Relaxed structures from a DFT study of La on Al's site next to Mg on Al's site in Al2O3 (R-3c)

They can include metastable forms, forms that only their symmetry keeps from distorting, and reference structures, such as a clean host or a free molecule. Many lattices were held, and may come from another functional. Learned potentials proposed many of the starting structures, and made any amorphous part.

A supercell with the defect (74 Al, 1 La, 1 Mg and 114 O atoms, net moment 1 μB), relaxed in HSE06:
190
Lattice="4.7596 10.9917 -4.3321 7.1393 -9.6178 -4.3321 -11.8989 -1.374 -4.3321" pbc="T T T"
Al -0.01 -0.001 -11.081
Al -0.002 -2.74 -10.599
Al -2.38 1.37 -10.589
Al 2.371 1.367 -10.583
O -0.728 1.256 -9.75
O -0.924 4.112 -9.755
O -3.12 5.362 -9.756
O -3.111 -5.367 -9.738
O -0.925 -4.105 -9.745
O -3.106 -2.854 -9.732
O 1.644 -2.856 -9.744
O -0.726 -1.263 -9.745
O 4.015 -1.286 -9.737
O -3.297 0 -9.735
O 1.455 -0.006 -9.739
O 6.172 -0.001 -9.686
O 4.006 1.253 -9.718
O -3.106 2.85 -9.737
O 1.645 2.856 -9.75
Al -4.758 -5.491 -8.908
Al 0 -5.474 -8.918
Al -2.371 -1.369 -8.917
Al 2.372 -1.382 -8.902
Al 7.136 -1.382 -8.883
Al -0.011 2.739 -8.913
Al 4.738 2.749 -8.881
Al -4.76 2.751 -8.909
Al -2.441 6.832 -8.912
Al 9.517 0.002 -8.498
Al -4.753 -8.238 -8.422
Al -2.379 -4.122 -8.425
Al 2.382 -4.121 -8.433
Al -4.754 0.005 -8.42
Al 0.012 0 -8.431
Al 4.76 -0.001 -8.389
Al -2.38 4.106 -8.427
Al 2.366 4.072 -8.423
Al -4.769 8.242 -8.422
O -3.83 -9.614 -7.573
O -6.402 -8.354 -7.574
O -1.639 -8.356 -7.581
O -4.023 -6.751 -7.578
O 0.742 -6.759 -7.582
O -6.212 -5.502 -7.587
O -1.453 -5.498 -7.587
O 3.311 -5.486 -7.587
O -4.022 -4.218 -7.558
O 0.739 -4.241 -7.599
O 5.491 -4.205 -7.588
O -6.427 -2.658 -7.632
O -1.647 -2.637 -7.56
O 3.104 -2.64 -7.583
O 7.858 -2.647 -7.557
O -3.825 -1.371 -7.559
O 0.912 -1.38 -7.562
O 5.678 -1.376 -7.564
O 10.445 -1.364 -7.585
O -6.405 -0.112 -7.581
O -1.63 -0.12 -7.587
O 3.105 -0.122 -7.575
O 7.872 -0.122 -7.57
O 0.744 1.491 -7.598
O 5.492 1.487 -7.561
O 10.241 1.49 -7.581
O -1.454 2.748 -7.596
O 3.307 2.722 -7.581
O -6.208 2.767 -7.61
O 8.056 2.767 -7.55
O -4.028 4.008 -7.58
O 0.715 4.018 -7.59
O 5.488 4.004 -7.571
O 3.084 5.488 -7.56
O -6.416 5.611 -7.582
O -1.661 5.592 -7.585
O -3.872 6.844 -7.593
O 0.919 6.913 -7.576
O -6.4 8.134 -7.566
O -1.747 8.078 -7.588
O -4.04 9.72 -7.566
O -4.016 1.469 -7.542
Al -4.805 -2.742 -6.783
Al -7.125 1.401 -6.761
Al -7.132 -6.879 -6.741
Al -2.371 -6.87 -6.741
Al 2.411 -6.862 -6.739
Al 0.011 -2.78 -6.749
Al 4.76 -2.742 -6.741
Al 9.523 -2.731 -6.746
Al -2.333 1.371 -6.735
Al 2.383 1.369 -6.738
Al 7.153 1.367 -6.737
Al -4.779 5.494 -6.744
Al -0.007 5.513 -6.738
Al 4.756 5.48 -6.744
Al -2.428 9.559 -6.682
Al -4.759 -5.516 -6.266
Al 0.018 -5.524 -6.275
Al 4.781 -5.489 -6.258
Al -7.173 -1.386 -6.279
Al -2.348 -1.377 -6.283
Al 2.386 -1.377 -6.264
Al 7.146 -1.376 -6.253
Al -9.525 2.77 -6.256
Al -4.76 2.773 -6.27
Al 0.029 2.784 -6.276
Al -2.395 6.848 -6.262
Al 7.136 6.855 -6.267
Al 2.3 -9.555 -6.162
Al 4.773 2.745 -6.244
Al 2.397 6.811 -6.21
O -0.7 -4.04 -5.465
O -5.56 -1.612 -5.509
O -0.867 1.437 -5.46
O -5.773 1.499 -5.456
O 1.62 -8.093 -5.381
O 6.432 -8.101 -5.391
O -0.926 -6.882 -5.423
O 3.849 -6.854 -5.403
O -3.111 -5.618 -5.42
O 1.666 -5.61 -5.425
O 6.425 -5.595 -5.414
O -5.517 -4.067 -5.423
O 4.044 -4.012 -5.422
O -8.084 -2.77 -5.428
O 1.478 -2.763 -5.423
O 6.221 -2.749 -5.411
O -10.219 -1.478 -5.401
O 4.027 -1.492 -5.429
O -7.859 0.116 -5.41
O -2.942 0.094 -5.357
O 1.677 0.117 -5.423
O 6.423 0.109 -5.408
O -10.425 1.392 -5.397
O 3.856 1.368 -5.409
O 1.679 2.647 -5.431
O 6.421 2.632 -5.401
O -7.903 2.676 -5.414
O -3.104 2.656 -5.411
O 4.04 4.224 -5.407
O -5.489 4.252 -5.426
O -0.725 4.253 -5.423
O -3.31 5.498 -5.419
O 1.449 5.477 -5.408
O 6.226 5.49 -5.424
O 4.047 6.732 -5.397
O -0.739 6.762 -5.42
O 1.642 8.274 -5.357
O 6.404 8.347 -5.428
O 3.896 9.662 -5.375
O 3.939 -9.686 -5.334
O -3.269 -2.696 -5.287
O -0.738 -1.482 -5.325
Mg -4.79 0.043 -4.77
Al 4.758 -8.235 -4.558
Al -2.334 -4.201 -4.569
Al 2.414 -4.152 -4.578
Al -9.505 0.009 -4.563
Al 4.774 -0.018 -4.583
Al 0.065 0.09 -4.575
Al 2.392 4.121 -4.567
Al -2.368 4.166 -4.572
Al 4.757 8.256 -4.575
Al -4.922 -2.825 -4.175
Al 2.379 -6.869 -4.078
Al 0.105 -2.799 -4.122
Al 4.758 -2.763 -4.107
Al -7.16 1.433 -4.149
Al 2.444 1.396 -4.089
Al -2.369 1.503 -4.115
Al 0.006 5.499 -4.086
Al 4.762 5.504 -4.098
O 3.131 -5.395 -3.255
O 0.975 -4.168 -3.265
O -1.436 -3.202 -3.264
O 3.111 -2.868 -3.26
O 3.314 -0.011 -3.253
O -1.233 0.365 -3.265
O -1.625 2.938 -3.254
O 3.139 2.884 -3.252
O 3.108 5.398 -3.251
O 0.722 -1.256 -3.245
O -4.646 -1.233 -3.239
O -3.98 1.259 -3.184
O 0.866 1.317 -3.223
O 0.936 4.131 -3.245
O -6.338 0.03 -3.113
La -2.481 -1.348 -2.971
Al 2.377 -1.387 -2.408
Al 0.029 2.754 -2.408
Al 0.051 0.042 -1.882
